{"formula": "Mg2Pt9In", "sg": "P4/mmm", "xc": "r²SCAN", "absorption of a small sphere in water (400 to 700 nm) [μm²/μm³]": 13, "absorption of a small sphere in water (700 to 1350 nm) [μm²/μm³]": 4.5}
{"formula": "HfTaNb2", "sg": "Fm-3m", "xc": "r²SCAN", "absorption of a small sphere in water (400 to 700 nm) [μm²/μm³]": 20, "absorption of a small sphere in water (700 to 1350 nm) [μm²/μm³]": 2.7}
{"formula": "Ca2Ir2ZnIn3", "sg": "Cm", "xc": "r²SCAN", "absorption of a small sphere in water (400 to 700 nm) [μm²/μm³]": 19, "absorption of a small sphere in water (700 to 1350 nm) [μm²/μm³]": 6.3}
{"formula": "LaCu3Si2", "sg": "C2/m", "xc": "r²SCAN", "absorption of a small sphere in water (400 to 700 nm) [μm²/μm³]": 16, "absorption of a small sphere in water (700 to 1350 nm) [μm²/μm³]": 6.2}
{"formula": "Ni8Al2Sb", "sg": "C2/m", "xc": "r²SCAN", "absorption of a small sphere in water (400 to 700 nm) [μm²/μm³]": 23, "absorption of a small sphere in water (700 to 1350 nm) [μm²/μm³]": 5.0}
{"formula": "Ta3RhBe8", "sg": "P3m1", "xc": "r²SCAN", "absorption of a small sphere in water (400 to 700 nm) [μm²/μm³]": 13, "absorption of a small sphere in water (700 to 1350 nm) [μm²/μm³]": 3.5}
{"formula": "ZrCuIn", "sg": "F-43m", "xc": "r²SCAN", "absorption of a small sphere in water (400 to 700 nm) [μm²/μm³]": 11, "absorption of a small sphere in water (700 to 1350 nm) [μm²/μm³]": 4.1}
{"formula": "ReGe2", "sg": "C2/m", "xc": "r²SCAN", "absorption of a small sphere in water (400 to 700 nm) [μm²/μm³]": 5.8, "absorption of a small sphere in water (700 to 1350 nm) [μm²/μm³]": 4.1}
{"formula": "Nb2Pd4Pt", "sg": "C2/m", "xc": "r²SCAN", "absorption of a small sphere in water (400 to 700 nm) [μm²/μm³]": 7.4, "absorption of a small sphere in water (700 to 1350 nm) [μm²/μm³]": 3.6}
{"formula": "NiAs-type IrSn", "xc": "r²SCAN", "absorption of a small sphere in water (400 to 700 nm) [μm²/μm³]": 20, "absorption of a small sphere in water (700 to 1350 nm) [μm²/μm³]": 6.6}
{"formula": "Hf3ZrRh4", "sg": "R-3m", "xc": "r²SCAN", "absorption of a small sphere in water (400 to 700 nm) [μm²/μm³]": 20, "absorption of a small sphere in water (700 to 1350 nm) [μm²/μm³]": 5.1}
{"formula": "CaPt2Sn2", "sg": "P2_1/m", "xc": "r²SCAN", "absorption of a small sphere in water (400 to 700 nm) [μm²/μm³]": 27, "absorption of a small sphere in water (700 to 1350 nm) [μm²/μm³]": 4.3}